Computed values

AlSe in R-3m | r2SCAN+rVV10 shifted to the HSE06 gap | refractive index perpendicular to the c axis at 589 nm: 2.67 | RI at 589 nm (along c): 2.58
MnAu7 in Fm-3m | r2SCAN | DOS at the Fermi level (SOC included): 0.36 per eV per atom
hexagonal BaIr2Al9 in P6/mmm | r2SCAN | Ba 5d PDOS at EF (states/eV/Ba atom): 0.17 | Ir 5d PDOS at EF (states/eV/Ir atom): 0.091 | Al 3p PDOS at EF (states/eV/Al atom): 0.10
tetragonal Sr2NpO2N2 in I4/mmm | HSE06 | theoretical band gap Eg: 1.79 eV
rhombohedral CeAu3Al7 in R-3c | r2SCAN | maximum sphere-projected spin moment: 0.96 μ_B | energy difference E_non-AM − EAM between the most stable non-altermagnetic and altermagnetic orders: -208 meV per magnetic atom
triclinic C6H5Cl3KNO5Ru in P-1 | r2SCAN+rVV10 | hull distance: 276 meV per atom | cohesive energy: 4.70 eV per atom | density: 2.26 g cm⁻³
tetragonal Pt9ZnSb2 in P4/mmm | r2SCAN | colour parameter L*: 83 | colour parameter a*: -3 | yellowness (b*): 1 | C* (CIELAB color): 3
monoclinic Cs2CoPdO4 in C2/m | r2SCAN+U+rVV10 shifted to the HSE06 gap | static refractive index n(0): 2.09 | ε_inf: 4.37 | real part of the complex refractive index at 589 nm: 2.70 | double refraction at long wavelengths: 0.881 | birefringence at 589 nm: 2.085 | direct absorption onset at α = 1 μm⁻¹: 2.32 eV
cubic SrLaAuSn in F-43m | r2SCAN | ε2 at 0.5 eV excluding the intraband (Drude) term: 111 | ε2 at 0.75 eV excluding the intraband (Drude) term: 50 | ε2 at 1 eV excluding the intraband (Drude) term: 25 | ε2 at 1.25 eV excluding the intraband (Drude) term: 36 | ε2 at 1.5 eV excluding the intraband (Drude) term: 20 | ε2 at 2 eV excluding the intraband (Drude) term: 23
trigonal BaInSb in P3m1 | HSE06 | theoretical band gap Eg: 0.63 eV
Pd14AgTe in Amm2 | r2SCAN | net magnetic moment μ: 0.15 Bohr magnetons per atom
tetragonal Cr3Rh4Si in I4/mmm | r2SCAN | average Bader charge of Cr: 0.89 e | average Bader charge of Rh: -0.79 e | average Bader charge of Si: 0.50 e
monoclinic Ba6Ag2O in P2_1/c | r2SCAN | Ba–O nearest-neighbor distance: 2.69 angstrom | Ba–Ag nearest-neighbor distance: 3.38 angstrom
K2CaCuBr5 in Cmc21 | r2SCAN+rVV10 | Cu–Br nearest-neighbor distance: 2.39 angstrom | Ca–Br nearest-neighbor distance: 2.84 angstrom | K–Br nearest-neighbor distance: 3.19 angstrom
orthorhombic Rb2CoMnS4 in Fddd | r2SCAN+rVV10 | electric field gradient (EFG) Vzz at sulfur nuclei: -5.37 ×10²¹ V/m² | sulfur electric field gradient (EFG) asymmetry parameter: 0.59 | S quadrupolar coupling constant CQ (absolute value): 9.00 MHz | highest S NQR frequency: 4.76 MHz
triclinic Gd2Cu(SO4)2(TeO3)2 in P-1 | r2SCAN+U | hull distance: 0.0 meV per atom | density: 5.34 g cm⁻³ | E_form (SOC): -2.056 eV per atom